Simulation summary

[DFT (PBEsol)] niccolite (nickel arsenide), (11-20) facet, t_film = 7.3 Å: DOS within ~0.4 eV of E_F = 0.614 states/eV per atom